Computed values

crystal, space group, functional, remark, magnetic moment [μB/atom]
NbMo6S8, "P1, No. 1", r²SCAN, the magnetic order is undecided, 0.1
MoIr, P4/mmm, r²SCAN, -, 0.0
BeSiAs2, "Pna21, No. 33", HSE06, -, 0.0
Hf2TiAl, "I4/mmm, No. 139", r²SCAN, the magnetic order is undecided, 0.0
(COS)(CO2)7, P1, r²SCAN+rVV10, -, 0.0
Zr3Ni, "Pnma, No. 62", r²SCAN, -, 0.0
CsIr2O4, "P21/m, No. 11", r²SCAN, the magnetic order is undecided, 0.0
Sc2In(AsO4)3, "Imma, No. 74", r²SCAN, -, 0.0
PbCe2ThGe4O16, "P1, No. 1", r²SCAN, -, 0.0
Ni4SnGe, "Pmn21, No. 31", r²SCAN, -, 0.0
CaGeAs, "P21/m, No. 11", r²SCAN+rVV10, -, 0.0
CrB-type ThCo, -, r²SCAN, -, 0.0
Na3Pr2YO6, "Fddd, No. 70", r²SCAN+rVV10, 4f moments left out, 0.0
PbB2O4, "Ama2, No. 40", r²SCAN, -, 0.0
Mg6ZnAlSbTe7, "Pm, No. 6", r²SCAN+rVV10, -, 0.0
KCuSi10O21, "P2/c, No. 13", r²SCAN+rVV10, -, 0.0
Sc2Ti3CN4, "Cmcm, No. 63", r²SCAN, -, 0.0
V3W13SnBi, "I4mm, No. 107", r²SCAN, -, 0.0
Cs4BaCaH8, "Cmmm, No. 65", r²SCAN, -, 0.0
Nd3AsSe3, "R3c, No. 161", r²SCAN+rVV10, 4f moments left out, 0.0
TlBaCaY(C2O4)4·8H2O, C2, r²SCAN+rVV10, -, 0.0
MoSbAs22Te12Se24, "Pm, No. 6", r²SCAN+rVV10, -, 0.0
RbNaY2O4, P63mc, r²SCAN, -, 0.0
ScCo3C, "Pm-3m, No. 221", r²SCAN, -, 0.6